Simulation summary

We ran r2SCAN+rVV10 on one Cl2 molecule on free-standing monolayer h-BN with a six-atom hole (one ring) whose 6 rim atoms each carry one H (in its physisorption well) (remark: the molecule can also react with the sheet) and found that its out-of-plane distance of the mass center from the middle plane of the sheet is 3.47 Å, its lateral distance of the center of mass from the defect center is 2.05 Å, its acute angle between the molecule's axis and the sheet's normal is 16 degrees, its q$_{Bader}$(molecule) is -0.10 e, its minimum distance between Cl of the molecule and N of the sheet is 2.66 Å and its minimum distance between Cl of the molecule and B of the sheet is 3.14 Å. When one N2 molecule on free-standing pristine monolayer 1H-MoS2 (in its physisorption well) is calculated with r2SCAN+rVV10, the out-of-plane distance of the mass center from the middle plane of the sheet is 4.89 Å, the acute angle between the molecule's axis and the sheet's normal is 86 degrees, the q$_{Bader}$(molecule) is -0.01 e, the minimum distance between N of the molecule and S of the sheet is 3.60 Å, the N-N bond length in the molecule is 1.099 Å and the displacement of the most displaced sheet atom is 0.00 Å. When a single H$_2$S molecule on freestanding graphene with a pore formed by removing one six-carbon ring and substituting N for the 6 edge atoms (in its physisorption well on the way in) is calculated with r2SCAN+rVV10 (remark: the molecule can also react with the sheet), the out-of-plane distance of the mass center from the middle plane of the sheet is 2.22 Å, the lateral distance of the center of mass from the defect center is 0.01 Å, the angle between the line from the molecule's S to the mean of its H and the normal that points away from the sheet is 180 degrees, the q$_{Bader}$(molecule) is 0.00 e, the minimum distance between H of the molecule and N of the sheet is 2.30 Å and the longest S-H bond length in the molecule is 1.348 Å. We ran r2SCAN+rVV10 on one HCl molecule on free-standing pristine hexagonal bilayer SiO2 (in its physisorption well) and found that its out-of-plane distance of the mass center from the middle plane of the sheet is 4.63 Å, its angle between the line from the molecule's Cl to its H and the normal that points away from the sheet is 133 degrees, its q$_{Bader}$(molecule) is -0.01 e, its minimum distance between H of the molecule and O of the sheet is 2.19 Å, its Cl-H bond length in the molecule is 1.281 Å and its displacement of the most displaced sheet atom is 0.08 Å. We ran r2SCAN+rVV10 on one O2 molecule on free-standing monolayer 1H-WS2 with two S vacancies, one in each face and as close as they can be (in the physisorbed state) (remark: the molecule can also react with the sheet) and found that its out-of-plane distance of the mass center from the middle plane of the sheet is 3.88 Å, its lateral distance of the center of mass from the defect center is 0.32 Å, its acute angle between the molecule's axis and the sheet's normal is 62 degrees, its q$_{Bader}$(molecule) is -0.04 e, its minimum distance between O of the molecule and W of the sheet is 3.86 Å and its minimum distance between O of the molecule and S of the sheet is 3.50 Å.